With hybrid DFT (HSE06), we obtain for GeBi$_2$Te$_4$ (#160) a theoretical band-gap energy of 0.64 eV. When GeBi2Te4 (R-3m) is measured, the band gap is 0.18 eV.
Calculations on La$_4$Pd$_2$Zn$_2$BC (#139) (+1.2% [100] uniaxial strain) with MS0 yield a theoretical band-gap energy of 0.00 eV.
With hybrid DFT (HSE06), we obtain for Zr$_3$Ti$_6$CN$_2$ (#12) a theoretical band-gap energy of 0.00 eV.
With rev-vdW-DF2, we obtain for ordered Ge$_{0.5}$Si$_{0.5}$C (#187) (+0.5% [11-20] uniaxial strain) a theoretical band-gap energy of 1.45 eV.
Calculations on ordered AuMg$_{0.5}$Zn$_{0.5}$ (#123) (lattice fixed to that of Au$_2$AgZn) with DFT (r2SCAN) yield a theoretical band-gap energy of 0.00 eV.
With HSEsol, we obtain for ordered Ga$_{0.2}$Al$_{0.8}$P (#119) a theoretical band-gap energy of 2.17 eV.
Calculations on LuY3Ag2 (P4/mmm) with AM05 yield a theoretical band-gap energy of 0.00 eV.
With hybrid DFT (HSE06), we obtain for Te (P3121) a theoretical band-gap energy of 0.79 eV. Measurements on Te (P3121) find a band gap of 0.34 eV (298 K).